Compound; Symmetry; Case; Method; Remark; Result; lab value
MnFe2O4; F-43m; on the lattice of MnAl2O4; PBEsol; -; "electronic density of states near the Fermi level (within about 0.4 eV) 0.760 states/eV per atom; spin polarisation near the Fermi level -84.88 %; largest local spin magnetic moment μ_spin 3.550 μB"; unstrained MnFe2O4 (spinel, Fd-3m): ordered moment = 4.6 μB (for Mn, 4.2 K, tetrahedral A-site average, about 81% Mn, rest Fe, neutron diffraction)
HfZr6TiN8; P2/m; +1.5% uniaxial strain along [010]; r2SCAN; -; "electronic density of states near the Fermi level (within about 0.4 eV) 0.335 states/eV per atom; energy relative to the unstrained structure 2.964 meV atom⁻¹; tension-positive uniaxial stress 5.446 GPa"; -
HfNb3O8; Immm; -3% biaxial strain in the (001) plane, other dimensions held; PBE; -; "electronic density of states near the Fermi level (within about 0.4 eV) 0.469 states/eV per atom; energy relative to the unstrained structure 42.70 meV atom⁻¹; avg. in-plane stress (+ = tension) -20.09 GPa"; -
Ru8N5; P4/mmm, #123; on the lattice of Ta8N5; MS2; -; "electronic density of states near the Fermi level (within about 0.4 eV) 1.088 states/eV per atom; spin polarisation near the Fermi level -15.47 %; largest local spin magnetic moment μ_spin 0.908 μB"; -
HfNb2TiO8; Cmm2, #35; +3% uniaxial strain along [001], other dimensions held; LAK; doubtful; electronic density of states near the Fermi level (within about 0.4 eV) 0.578 states/eV per atom; -
Mo4Se3Te5; Pm, #6; +2% biaxial strain in the (001) plane, other dimensions held; PBE+D3(BJ); -; "electronic density of states near the Fermi level (within about 0.4 eV) 0.364 states/eV per atom; energy relative to the unstrained structure 10.24 meV atom⁻¹; avg. in-plane stress (+ = tension) 3.555 GPa"; -
Ti3Ni4; R-3, #148; +3.38% shear strain between [11-20] and [1-100]; LDA; -; electronic density of states near the Fermi level (within about 0.4 eV) 0.902 states/eV per atom; -
La3Pt3Bi4; I-43d, #220; -; r2SCAN; -; electronic density of states near the Fermi level (within about 0.4 eV) 0.769 states/eV per atom; -